According to PBE+D3(BJ), a 2D form of rhombohedral SnZnTe₂ (R3m) (3 monolayers) has an energy of cleavage of 0.48 J/m^2.
According to PBE+D3(BJ), a 2D form of hexagonal ordered In₀.₅Ga₀.₅Se (P6₃mc) (1 layer thick) has an energy of cleavage of 0.30 J/m^2.
At the r2SCAN+D3(BJ) level, a 2D form of monoclinic In₆Se₅S (Cm) (2 monolayers) shows an energy of cleavage of 0.26 J/m^2.
According to PBE+D3(BJ), a sheet of MoSTe (R3m) (2 layers) has an energy of cleavage of 0.79 J/m^2.
According to PBE+D3(BJ), a 2D form of rhombohedral NbSSe (R3m) (1 layer thick) has an energy of cleavage of 0.58 J/m^2.
At the r2SCAN+D4 level, a 2D form of monoclinic Bi₂Sb₂Se₃Te₃ (C2/m) (1 layer thick) shows an energy of cleavage of 0.25 J/m^2.
According to PBE+D3(BJ), a 2D form of orthorhombic MnFeSeTe (Pmm2) (1 layer thick) has an energy of cleavage of 0.63 J/m^2.
At the PBE+D3(BJ) level, a 2D form of monoclinic BiSb₃SeTe₅ (Cm) (2 monolayers) shows an energy of cleavage of 0.46 J/m^2.
At the MACE-MPA-0+D3(BJ) (machine-learned potential) level, a 2D form of orthorhombic Sn₃ZnO₄ (Pmm2) (1 layer thick) shows an energy of cleavage of 0.46 J/m^2.
At the PBEsol+D3(BJ) level, a 2D form of monoclinic BiSbSeTe₂ (C2/m) (2 monolayers) shows an energy of cleavage of 0.75 J/m^2.
At the PBE+D3(BJ) level, a 2D form of monoclinic ordered InSe₀.₅S₀.₅ (Cm) (3 monolayers) shows an energy of cleavage of 0.54 J/m^2.
According to LDA, a 2D form of rhombohedral WSTe (R3m) (4 monolayers) has an energy of cleavage of 0.55 J/m^2.
According to LDA, a 2D form of rhombohedral ordered GaTe₀.₅Se₀.₅ (R3m) (3 monolayers) has an energy of cleavage of 0.18 J/m^2.
At the PET-OMat-S+D3(BJ) (machine-learned potential) level, a 2D form of gray As (2 monolayers) shows an energy of cleavage of 0.77 J/m^2.
According to PBE+D3(BJ), a sheet of MoSeTe (R3m) (4 layers) has an energy of cleavage of 0.68 J/m^2.
At the MACE-MPA-0+D3(BJ) (machine-learned potential) level, a 2D form of rhombohedral InSbSeTe₂ (R3m) (2 monolayers) shows an energy of cleavage of 0.49 J/m^2.